{"formula": "Al substituting for Cu at the (211) twin boundary in θ-CuAl2", "case": "substituting for Cu 3.1 Å from the boundary plane, one antisite atom per 0.74 nm²", "xc": "r2SCAN", "remark": "not checked against measurements", "segregation energy from a substitutional site in bulk CuAl2 (negative if bound) [eV]": 0.30}